{"formula": "Nb2Re2S7Te", "sg": "Pm, No. 6", "case": "uniaxial strain ε = +0.5% along [010]", "xc": "HSE06+D3", "computed energy band gap [eV]": 1.08}
{"formula": "gamma-MoC", "case": "applied [0001]–[11-20] shear of +5.4%", "measured": "unstrained MoC (NaCl type, Fm-3m): band gap = 0 eV (a metal, no gap)", "xc": "DFT (r2SCAN)", "computed energy band gap [eV]": 0.00}
{"formula": "Pb2ZrTiO6", "sg": "P4/mmm, No. 123", "xc": "hybrid DFT (HSE06)", "computed energy band gap [eV]": 2.89}
{"formula": "ZrPd2Ge3", "sg": "I4/mmm, No. 139", "xc": "BEEF-vdW", "computed energy band gap [eV]": 0.00}
{"formula": "In7Pb5", "sg": "Pmm2, No. 25", "xc": "HISS", "computed energy band gap [eV]": 0.00}
{"formula": "YbIn2O4", "sg": "C2/m", "case": "+4.5% shear strain between [0001] and [1-100]", "xc": "mBJ", "remark": "4f levels left out", "computed energy band gap [eV]": 2.05}
{"formula": "Ti4S2Se5Te", "sg": "P3m1", "case": "on the lattice of Zr4S2Se5Te", "xc": "rev-vdW-DF2", "computed energy band gap [eV]": 0.00}
{"formula": "Pb3CdSSe3", "sg": "P4mm, No. 99", "case": "+1% biaxial strain parallel to (001)", "xc": "DFT-LDA", "computed energy band gap [eV]": 0.00}